{"formula": "Sn2GeSiO8", "sg": "Cmm2", "case": "under uniaxial strain of -4.5% in the [001] direction", "xc": "PBE+D3(BJ)", "V/N [Å³/atom]": 10.4}
{"formula": "HfTi2SiO8", "sg": "C2/m", "xc": "vdW-DF-C09", "remark": "doubtful: it includes the strain energy of another functional's geometry", "formation energy from the elements [eV/atom]": -3.29}
{"formula": "Sr2HfGeO6", "sg": "Fm-3m", "xc": "DFT-LDA", "remark": "doubtful", "harmonic mean of the directional hole effective masses [m_0]": 1.143}
{"formula": "Ba3HfSn2O9", "sg": "P4/mmm", "case": "under uniaxial strain of +1% in the [110] direction", "xc": "GGA-PBEsol", "V/N [Å³/atom]": 14.2}
{"formula": "MgMnO3 ilmenite", "xc": "PBE+U", "V/N [Å³/atom]": 10.1}
{"formula": "InGa2As2Sb", "sg": "P3m1", "case": "under uniaxial strain of -1.2% in the [1-100] direction", "xc": "MACE-MPA-0 (machine-learned potential)", "strain energy [meV atom⁻¹]": 0.621, "applied uniaxial stress (σ > 0 for tension) [GPa]": -0.588}
{"formula": "Sn2Pb3Si3", "sg": "R3m", "case": "(0001) in-plane biaxial strain of -2%", "xc": "GGA-PBE", "length of lattice vector a [Å]": 4.394, "lattice constant c [Å]": 45.17, "mass density [g/cm³]": 6.222, "average nearest-neighbor distance [Å]": 2.702, "shortest Pb–neighbor distance in the first coordination shell [Å]": 2.698, "distance from lead to the furthest atom in its first coordination sphere [Å]": 2.963}
{"formula": "Cd2Sc2InGaO8", "sg": "C2/m", "case": "(010) in-plane biaxial strain of -1%", "xc": "GGA-PBE", "average electron effective mass [m_0]": 0.26}